Simulation summary

formula  space group  functional  remark  alloy formation enthalpy from the Amm2 parent compounds Ga5Al3Sb8 and Ga5Al3As8 [meV/atom]
ordered Ga0.625Al0.375Sb0.25As0.75  Amm2, #38  TPSS  doubtful: it includes the strain energy of another functional's geometry  14.95